{"compound": "amorphous indium gallium oxide (3:1 In:Ga) with one O replaced by F", "system": "q = +1, fluoride, d(F–In) = 2.20 Å, 2.24 Å, 2.31 Å", "method": "r2SCAN meta-GGA", "remark": "a learned potential made the glass", "highest harmonic LVM wavenumber of the defect in a rigid host [cm^-1]": 376, "q_Bader of that F [e]": -0.80}